DFT results

| crystal | symmetry | case | functional | remark | result |
|---|---|---|---|---|---|
| monoclinic Na2TlInI4 | P2/m, #10 | - | mTASK | - | theoretical smallest valence-to-conduction band gap at the same k-point 4.684 eV |
| In4AlPAs4 | Imm2 | at 1.5 GPa | CHGNet 0.3.0 (machine-learned potential) | without LO-TO splitting | highest Γ-point phonon frequency 247 1/cm |